Formula	Symmetry	System	Functional	Remark	Result
Li4GeSiSe6	Cm	-	HSEsol	-	calculated direct gap Eg,dir 2.681 eV
hcp Al	-	-0.5% biaxial strain in the (0001) plane	DFT-PBEsol	-	density of electronic states g(E) within roughly 0.2 eV on either side of the Fermi level 0.422 states/eV per atom; average vF 14.69 10⁵ m/s
NbTaO5	Pm	+2% biaxial strain in the (001) plane, other dimensions held	DFT-PBEsol	doubtful	orientationally averaged effective hole mass (harmonic average) 2.217 m_0
Pt8Ni3Co	Pm-3m	-	SevenNet-0 (machine-learned potential)	without LO-TO splitting	maximum zone-center phonon frequency (no LO-TO splitting) 248 1/cm
AlGa2InO6	Cm	+0.75% biaxial strain in the (010) plane	DFT-PBEsol	-	longest center-to-vertex distance in the O coordination polyhedron 2.154 Å; εzz (z normal to the (010) plane) -0.455 %
AlB4N3As2	Cm	-	DFT-PBE	-	density of electronic states g(E) within roughly 0.2 eV on either side of the Fermi level 0.210 states/eV per atom
BiMn2Sr5O10	I4/mmm	-	PBE+U	-	maximum atom-resolved spin moment 3.560 μB
W2CuCdO8	P2	-	PET-OMat-S (machine-learned potential)	-	lowest optical phonon frequency at Γ (imaginary shown as negative) 74.33 1/cm
Hf2ZrN4	Pm	-	r²SCAN+D3(BJ)-ATM	-	average electron effective mass 0.76 m_0
NiPd4Ti3Si8	Pm	-	DFT (LDA)	-	density of electronic states g(E) within roughly 0.4 eV on either side of the Fermi level 0.441 states/eV per atom
BaCaTi2O6	P4/mmm	+1.6% uniaxial strain along [110]	CHGNet 0.3.0 (machine-learned potential)	-	mean atomic volume 13 Å³ per atom
Ru2Pt2GeSi3	Pm	-	DFT-PBE	-	mean atomic volume 15 Å³ per atom